[r2SCAN+rVV10] free-standing SnO₂(101) thin film (rutile, P42/mnm, 3 cation layers), bare (remark: not checked against measurements): in-plane surface stress τ in the direction of the 4.75 Å cell vector (positive in tension) = 2.82 N/m, surface stress in the in-plane direction orthogonal to the 4.75 Å edge of the surface cell (positive values tensile) = 3.15 N/m, abs. shear surface stress (along the 4.75 Å cell axis) = 0.00 N/m